Simulation summary

[r2SCAN] Ir3 Ni2 Sr1 (P6/mmm): optical absorption per unit volume of a small spherical particle in water between 400 and 700 nm = 10 μm²/μm³, optical absorption per unit volume of a small spherical particle in water between 700 and 1350 nm = 3.3 μm²/μm³
[r2SCAN] K3Tl2AcO6 (C2/m): minimum thallium–oxygen bond distance d_min = 2.29 angstrom, minimum actinium–oxygen bond distance d_min = 2.50 angstrom, minimum potassium–oxygen bond distance d_min = 2.60 angstrom